Calculated properties

Compound; Case; Theory; Remark; Et − Ev (0/-1), a-SiO2 [eV]; Energy from the 0/-1 transition level up to the amorphous SiO2 CBM [eV]
trivalent silicon defect bonded to three carbon atoms near the interface of SiO2 on the polar faces of 4H-SiC; at a depth of 0.8 Å in 4H-SiC, measured from interface 1 between its Si face (0001) and SiO2; HSE06; "one site in one model; this method failed its lab check"; 5.23; 2.24